RbAl3Sn2As6 (space group I-4m2) / r²SCAN+rVV10 / formation energy: -0.4 eV/atom
yttrium carbodiimide (Y<sub>2</sub>(CN<sub>2</sub>)<sub>3</sub>) (space group C2/m) / HSE06 / theoretical min. direct gap: 3.77 eV / theoretical band gap with SOC: 3.56 eV